Calculated properties

At the DFT-r2SCAN level, an O atom (bonded to 2 In and 1 Zn; 2.92 Å from the defect) at an O vacancy holding one H (charge -1; as H on metal; the missing O was bonded to 3 In and 1 Zn; nearest metals Zn at 1.8 Å, In at 1.9 Å, Zn at 2.0 Å, In at 2.8 Å and In at 3.7 Å) in amorphous In-Zn-O with In:Zn = 1:3 (remark: not checked against measurements; a learned potential made the glass; it may ionize in a larger cell; metals trap two of the electrons, and in HSE06 such forms are almost never as stable as charge +1; includes a lasting rearrangement of the glass; without the cell's charged background, about 0.2 eV higher per unit of positive charge; with the core hole its sign may differ) shows an initial-state O 1s core-level shift (CLS) from the mean O binding energy in the defect-free film of -0.27 eV and an initial-state O 1s core-level binding energy shift relative to the same atom in the defect-free structure of 0.01 eV. According to DFT-r2SCAN, an O atom (bonded to 1 In, 1 Ga and 1 Zn; 3.42 Å from the defect) at interstitial H (charge +1; as a hydroxyl; nearest metals Zn at 2.4 Å, Ga at 2.7 Å, Zn at 2.8 Å, Ga at 2.8 Å and Zn at 2.9 Å) in low-density a-InGaZnO₄ model with ρ = 5.53 g·cm⁻³ (remark: not checked against measurements; a learned potential made the glass; without the cell's charged background, about 0.2 eV higher per unit of positive charge; with the core hole its sign may differ) has an initial-state O 1s core-level shift (CLS) from the mean O binding energy in the defect-free film of -0.10 eV and an initial-state O 1s core-level binding energy shift relative to the same atom in the defect-free structure of -0.23 eV.